First-principles data

formula, space group, case, method, remark, substitutional energy [eV]
Mo7Cr, R-3m, "W substituting for Cr, 1 in 4", GGA-PBEsol, -, -0.3
Sn4S6SeTe, "Cm, No. 8", "substitutional In impurity at the Sn site (next to 5 S and 1 Te), 1 out of 8", MACE-MPA-0 (machine-learned potential), -, 0.0
SnGe12Si3, "Pm, No. 6", "substitutional Al impurity at the Ge site (site 12 of 12), 1 out of 24", LDA, doubtful: it includes the strain energy of another functional's geometry, 0.4
akimotoite (magnesium metasilicate), "R-3, No. 148", "substitutional Zr impurity at the Mg site, 1 out of 8", r²SCAN, -, 4.4
MgZn2WO6, "R3, No. 146", "substitutional In impurity at the Zn site (3-fold site), 1 out of 8", HSE, doubtful: it includes the strain energy of another functional's geometry, 1.4
AuCu3In, "C2/c, No. 15", "substitutional Ag impurity at the In site, 1 out of 6", MACE-MPA-0 (machine-learned potential), -, 0.3
Ta2AlC MAX phase, -, "substitutional Mg impurity at the Al site, 1 out of 8", r²SCAN, -, 0.9
In2Ga2P3Sb, "Pm, No. 6", "substitutional Se impurity at the Sb site, 1 out of 4", WC, doubtful: it includes the strain energy of another functional's geometry, -1.3
ZrCo3B2, R-3m, "Ti substituting for Zr (site 1 of 2), 1 in 6", r²SCAN, -, 0.2
Sc4PAsSb2, P2/m, "Se substituting for As, 1 in 4", LDA, doubtful: it includes the strain energy of another functional's geometry, -0.9
Pt2Te3, "C2/m, No. 12", "substitutional W impurity at the Pt site (next to 3 Pt and 3 Te), 1 out of 12", HSE, doubtful: it includes the strain energy of another functional's geometry, 2.3
Na2SrO2, "P-3m1, No. 164", "substitutional La impurity at the Sr site, 1 out of 6", PBEsol+D3(BJ), doubtful: it includes the strain energy of another functional's geometry, 0.2
HfSn4SSe9, -, "P substituting for Se (site 2 of 9) in a sheet, 1 in 18", r²SCAN+rVV10, -, 2.4
MgCdZn2S4, "I-42m, No. 121", "substitutional Hg impurity at the Zn site, 1 out of 8", r²SCAN+D3(BJ)-ATM, -, 1.5
CaY2Cu, "P4/mmm, No. 123", "substitutional Au impurity at the Cu site, 1 out of 8", LDA, doubtful: it includes the strain energy of another functional's geometry, -1.4
Nb5Ir7, "Pmm2, No. 25", "substitutional Ag impurity at the Ir site (site 5 of 5), 1 out of 14", r²SCAN, -, 1.8
HfZr6C2N5, "Imm2, No. 44", "substitutional P impurity at the N site (site 4 of 5), 1 out of 10", SevenNet-l3i5 (machine-learned potential), -, 1.8
Ca2Mg3Zn, R-3m, "Au substituting for Zn, 1 in 4", mBEEF, doubtful: it includes the strain energy of another functional's geometry, -1.5
Sr3BiO6, "R-3, No. 148", "substitutional Sb impurity at the Bi site, 1 out of 4", HSE, doubtful: it includes the strain energy of another functional's geometry, -3.0
wurtz-stannite Cu2CdSiS4, -, "substitutional Au impurity at the Si site, 1 out of 4", optPBE-vdW, doubtful: it includes the strain energy of another functional's geometry, 3.2
Ge3Bi2Te6, "Cm, No. 8", "substitutional Sb impurity at the Te site (site 4 of 6), 1 out of 18", LDA, doubtful: it includes the strain energy of another functional's geometry, 0.3
Ta3B2, "P4/mbm, No. 127", "substitutional In impurity at the Ta site (12-fold site), 1 out of 18", r²SCAN+rVV10, -, 2.4
diarsenic triselenide, "C2/m, No. 12", "substitutional Rh impurity at the As site (6-fold site), 1 out of 12", MACE-MPA-0+D3(BJ) (machine-learned potential), -, -0.9
Sc4As3Te, "Cmmm, No. 65", "substitutional Mo impurity at the Sc site (next to 5 As and 1 Te), 1 out of 16", r²SCAN, -, 4.1
B1 lead monotelluride, -, "substitutional Ni impurity at the Pb site, 1 out of 16", r²SCAN+rVV10, -, 2.0
chalcopyrite copper aluminium ditelluride, -, "substitutional Mo impurity at the Al site, 1 out of 8", HSE, doubtful: it includes the strain energy of another functional's geometry, 3.1
Sr2Au4Ge3Sb, "C222, No. 21", "substitutional La impurity at the Sr site, 1 out of 6", WC, doubtful: it includes the strain energy of another functional's geometry, -0.3
B2 IrAl, "Pm-3m, No. 221", "substitutional W impurity at the Ir site, 1 out of 16", HSE, "doubtful: a missing or small moment may come from starting with too little spin, or none", 2.9
HfTi2N3, P4/nmm, "O substituting for N (next to 6 Ti), 1 in 24", OFR2, doubtful: it includes the strain energy of another functional's geometry, -1.4
Ruddlesden-Popper Ba2ZrO4, -, "substitutional Sn impurity at the Zr site, 1 out of 5", GGA-PBEsol, -, 5.0
2H-silver aluminium oxide, -, "substitutional Se impurity at the O site, 1 out of 16", GGA-PBEsol, -, 5.2
Ti2ZnSn, "I4/mmm, No. 139", "substitutional Zr impurity at the Ti site, 1 out of 18", r²SCAN+D3(BJ)-ATM+SOC, doubtful: it includes the strain energy of another functional's geometry, 0.0